GaAlB2N4 (P3m1), (11-20) surface, 7.2 Å film | optB88-vdW (remark: doubtful: it includes the strain energy of another functional's geometry) | surface energy 1.00 J/m2
SnHfS3Se (Cm) | GGA-PBE (remark: doubtful) | density of states within about 0.2 eV of the Fermi level 0.102 states/eV per atom